Calculated properties

We ran r²SCAN+rVV10 on a surface O atom (bonded to H and Si, and to Al of the adsorbate; 0.1 Å above the adsorbate-free surface's top heavy atom) beside reacted AlMe3 (split into C2H7AlO (with OH from the slab, on O) and CH3 (on Si)) on (OH + H)/Si(100)-(2×1) (one pair per dimer, all OH on one side of the row) (coverage 0.85 per nm²) (remark: other products may be lower) and found that its interatomic distance between bonded O and H atoms is 0.96 Å, its interatomic distance between bonded O and Si atoms is 1.75 Å and its interatomic distance of the O-Al bond (substrate to adsorbate) is 1.93 Å.
When the gas-phase reaction Ru(chd)(CO)2 + Si(NH2)(OSiH3)3 → RuH(NHSi(OSiH3)3)(chd)(CO)2 (second reactant: a molecular model of an amino group on oxide; surface modeled: silicon oxynitride; chd: 1,3-cyclohexadiene) is calculated with transition-state theory with Eckart tunneling on PW6B95-D3(BJ)//ωB97X-D3(BJ) (remark: not checked against measurements; the pair has a much lower bound form, so the molecule may stay on the site instead), the log10 of the high-pressure-limit rate constant (cm³ molecule⁻¹ s⁻¹) at 100 °C is -26.9, the log10 of the high-pressure-limit rate constant (cm³ molecule⁻¹ s⁻¹) at 200 °C is -25.1, the log10 of the high-pressure-limit rate constant (cm³ molecule⁻¹ s⁻¹) at 300 °C is -23.8 and the log10 of the high-pressure-limit rate constant (cm³ molecule⁻¹ s⁻¹) at 400 °C is -22.8.